crystal  symmetry  functional  other spins edge below the valence band top [eV]  other spins edge above the conduction band bottom [eV]
FeLiBO₃  P1  r²SCAN+U  0.03  0.06
CeTl₂CsCl₆  P2₁/c  r²SCAN+U  1.42  0.81
K2PtCl6-type MoRb₂Br₆  -  r²SCAN+U+rVV10  0.10  1.40
CrInBaF₆  P3m1  r²SCAN+U  0.10  0.83
AmInBaO₄  P2₁/c  DFT-r2SCAN  2.06  0.86
MgInVCl6  C2  r²SCAN+U+rVV10  0.02  1.32
Sn₂PuRbBr₈  P-1  r²SCAN+U  0.20  1.32
NiMn2O4  P1  r²SCAN+U  0.98  1.17
VFr₃Br₆  R-3c  r²SCAN+U+rVV10  0.32  1.24
Mn₃Ca₂O₈  C2/m  r²SCAN+U  0.33  0.67
CeKFr₂F₆  Fm-3m  r²SCAN+U  4.74  0.02
V₂Cr₃Mn₃O₁₆  P1  r²SCAN+U  1.28  0.93